Computed values

- alpha-aluminum fluoride (space group No. 167), neutral fluorine vacancy (V<sub>F</sub>), 32-atom simulation cell: HSE06@PBE theoretical largest energy gap near the Fermi level 6.264 eV, theoretical energy gap between occupied and unoccupied states 2.608 eV, total magnetization of the cell 1 Bohr magnetons, largest on-site spin moment 0.099 Bohr magnetons; vs lab value: undoped AlF3 (R-3c): band gap = 11.0 eV (approximate value)
- TiCu (space group No. 38): DFT (PBE) electronic density of states near the Fermi level (within about 0.4 eV) 1.022 states/eV per atom
- Zr<sub>2</sub>S<sub>3</sub>Se (space group No. 156), substitutional phosphorus on the sulfur site (P<sub>S</sub>) (site 2 of 3), 1/12 substitution: PBE+D3(BJ) substitutional energy 2.02 eV
- Hf<sub>2</sub>TiS<sub>6</sub> (space group No. 12), nanosheet, layer count 1: r2SCAN+D3(BJ) electron affinity χ 5.60 eV